Computed values

We ran r²SCAN on Li4 Np3 Se8 V1 [No. 166] and found that its intraband plasma frequency is 1.21 eV, its rms Fermi velocity ⟨v_F²⟩^(1/2) is 2.58 ×10⁵ m/s, its ρλ is 89.9 ×10⁻¹⁶ Ω m², its smallest intraband plasma frequency is 0.15 eV, its ω_p,max is 1.48 eV and its ρ_0λ along the best axis is 60.3 ×10⁻¹⁶ Ω m².
When Nb1 Pd6 V2 [No. 12] is calculated with r²SCAN, the average volume of niobium atoms by Bader partitioning is 12.8 Å³, the average volume of vanadium atoms by Bader partitioning is 10.5 Å³ and the average volume of palladium atoms by Bader partitioning is 17.1 Å³.
When LiCa2IO6 [P21/c] is calculated with r²SCAN, the theoretical min. direct gap (incl. SOC) is 4.04 eV.
When Cr1 O6 Tl1 W1 [No. 149] is calculated with r2SCAN+U, the mean atomic volume is 11.9 Å³/atom.
We ran r²SCAN on Ni4 Pt5 Zn1 [No. 123] and found that its real permittivity ε′ at 633 nm is -11 and its absorptive part ε_2 of the complex permittivity for 633 nm light is 21.
We ran r²SCAN on Fe1 Ga1 Mn1 Ta1 [No. 216] and found that its partial DOS of Ta 5d states at E_F per eV and Ta atom is 0.35, its partial DOS of Mn 3d states at E_F per eV and Mn atom is 0.25, its partial DOS of Fe 3d states at E_F per eV and Fe atom is 0.37, its partial DOS of Ga 4s states at E_F per eV and Ga atom is 0.012 and its partial DOS of Ga 4p states at E_F per eV and Ga atom is 0.12.
We ran r2SCAN+rVV10 on HgGa2Te2S2 [C2] and found that its m*_DOS (electrons) is 0.23 mₑ, its effective density of states for electrons at T = 300 K is 2.8e+18 cm⁻³, its energy separation to the next conduction band is 1.41 eV, its hole effective mass is 0.38 mₑ, its hole DOS effective mass is 0.52 mₑ and its effective density of states for holes at T = 300 K is 9.4e+18 cm⁻³.
When Mn9 Ti2 Zr1 [No. 12] is calculated with r²SCAN, the n(Zr 4d) per atom summed over filled states is 3.3, the normalized first moment of the occupied Zr 4d projected density of states about E_F is -1.88 eV, the n(Ti 3d) per atom summed over filled states is 2.9, the normalized first moment of the occupied Ti 3d projected density of states about E_F is -1.40 eV, the n(Mn 3d) per atom summed over filled states is 5.7 and the normalized first moment of the occupied Mn 3d projected density of states about E_F is -2.87 eV.
When HgZn2Se3 [Cc] is calculated with GW (G0W0@r2SCAN), the theoretical band gap is 1.57 eV.
We ran r²SCAN on O6 Ru1 Sr2 Ta1 [No. 225] and found that its K/G is 2.44, its speed of sound (longitudinal) is 6.39 km/s, its shear sound velocity is 3.29 km/s, its Debye-averaged speed of sound is 3.69 km/s, its Debye characteristic temperature is 471 K and its κ_L,min is 1.3 W/(m·K).
We ran r2SCAN+U on Fe2 O5 Sr3 [No. 65] and found that its average volume of strontium atoms by Bader partitioning is 15.8 Å³, its average volume of iron atoms by Bader partitioning is 12.4 Å³ and its average volume of oxygen atoms by Bader partitioning is 13.9 Å³.
When Ca3 Ir1 Sr1 [No. 12] is calculated with r²SCAN, the bulk modulus is 27 GPa.
When As1 Bi1 Mg1 O5 [No. 2] is calculated with r2SCAN shifted to the HSE06 gap with spin–orbit coupling, the RI at 589 nm (vibration direction 54° from b) is 1.92, the refractive index for 589 nm light polarised at an angle of 54° to the a-axis is 1.94 and the refractive index for 589 nm light polarised at an angle of 42° to the a-axis is 2.02.
When Al8 La3 Zn3 [No. 71] is calculated with r²SCAN, the CIE L* is 83, the a* (CIELAB colour) is 1, the b* value is -2 and the chroma C* is 2.
When NH4ZrF5·H2O [No. 14] is calculated with HSE, the theoretical minimum direct band gap is 8.09 eV and the theoretical E_gap with SO coupling is 8.09 eV.
When Ba1 Fe1 P2 Ru1 [No. 119] is calculated with r²SCAN, the heat of formation is -0.90 eV/atom.
We ran r2SCAN+U shifted to the HSE06 gap on Ti2VO5 [C2/c] and found that its RI at 589 nm (vibration direction 6° from b) is 1.81, its refractive index (589 nm, nearly ⊥ bc plane) is 2.52 and its n(589 nm) at 10° from c is 2.36.
We ran r²SCAN on As1 Cr1 Ge1 O1 [No. 26] and found that its volume dependence of the magnetic moment, ∂ln m/∂ln V is 0.31 and its bulk modulus is 63.0 GPa.
When C3 Lu2 N6 [No. 167] is calculated with r²SCAN, the n(Lu 5d) per atom summed over filled states is 1.3, the centroid of the occupied Lu 5d PDOS (E_VBM = 0) is -3.71 eV, the n(Lu 4f) per atom summed over filled states is 14, the centroid of the occupied Lu 4f PDOS (E_VBM = 0) is -2.63 eV, the n(C 2p) per atom summed over filled states is 1.9 and the centroid of the occupied C 2p PDOS (E_VBM = 0) is -4.55 eV.
We ran r2SCAN+rVV10 on Rb4Ce3NpTe8 [R-3m] and found that its nearest-neighbour bond length d(Np–Te) is 3.19 Å, its nearest-neighbour bond length d(Ce–Te) is 3.21 Å and its nearest-neighbour bond length d(Rb–Te) is 3.64 Å.
When Mg2 Mn1 Pd4 Sb1 [No. 166] is calculated with r²SCAN, the partial DOS of Mn 3d states at E_F per eV and Mn atom is 0.21, the partial DOS of Pd 4d states at E_F per eV and Pd atom is 0.16, the partial DOS of Sb 5s states at E_F per eV and Sb atom is 0.087 and the partial DOS of Sb 5p states at E_F per eV and Sb atom is 0.36.
We ran r²SCAN on Ac1 Cs2 O6 Pu1 [No. 225] and found that its mean atomic volume is 18.6 Å³/atom.
When Rb1 S1 Tl1 [No. 156] is calculated with r2SCAN+rVV10, the nearest-neighbour bond length d(Tl–S) is 2.85 Å and the nearest-neighbour bond length d(Rb–S) is 3.18 Å.
When Cs3 I4 Re3 S4 [No. 225] is calculated with r2SCAN+rVV10 shifted to the HSE06 gap, the n_∞ is 2.26, the high-frequency dielectric constant is 5.09, the index of refraction at 589 nm is 2.39, the Abbe no. is 11, the optical absorption edge at 1 μm⁻¹ (direct transitions only) is 3.46 eV and the theoretical E_onset − E_g is 0.18 eV.